First-principles data

At the r²SCAN+SOC level, Ni5Sb (Cmmm, No. 65) shows a bound on the energy product of 15 kJ/m³.
At the r²SCAN+SOC level, Ga2Pt4Ni3 (C2/m, No. 12) shows a bound on the energy product of 9 kJ/m³.
According to r²SCAN+SOC, RuFeCa2B2 (P-4m2, No. 115) has a bound on the energy product of 9 kJ/m³.